Within HSE06 hybrid DFT, the La_Sr× defect in SrLaCuTe₃ (P1̄) (36-atom cell) is found to have a calculated widest band gap in the vicinity of the Fermi level of 0.945 eV and a calculated energy of the lowest unoccupied state relative to the highest occupied state of 0.000 eV.

Within HSE06 hybrid DFT, fluorite-type CoSi2 (Fm-3m) is found to have a density of states within about 0.4 eV of the Fermi energy of 0.218 states/eV per atom.

The Au_Ru defect in Ti₂Ru (P4/mmm) (1 in 8) was studied in PET-OMat-S (machine-learned potential), where its energy of substitution equals 1.09 eV.

Within optB88-vdW, the Inᵢ× defect in Ba₃In₄Ge₂ (C2/m) (27-atom cell, from the pure elements) (remark: doubtful: it includes the strain energy of another functional's geometry) is found to have a defect formation enthalpy ΔHf of 1.48 eV.